Calculated properties

| formula | system | theory | defect's formation energy in mid-gap, under the growth that favours it [eV] | interstitial's formation energy in mid-gap, from its element [eV] |
|---|---|---|---|---|
| β′-Mg₉Si₅ | Oᵢ | the study of a defect (r2SCAN, against HSE06's band edges) | 1.51 | -4.13 |